Computed values

Mo$_2$TiSe$_3$Te$_3$ in P3m1 / r²SCAN+rVV10 / E$_{form}$: -0.5 eV/atom
SnPtS$_2$Te$_2$ in Imm2, +2% axial strain along [010] at fixed cross-section / PBEsol / theoretical bandgap: 0.0 eV
Li$_4$SnSiS$_6$ in P1 / r2SCAN / mean atomic volume: 21 A^3/atom
C$_5$H$_5$ClIN in P2$_1$/m, -2.25% axial strain along [001] at fixed cross-section / r²SCAN+D4 (remark: doubtful) / electron effective mass m*: 2.65 m_e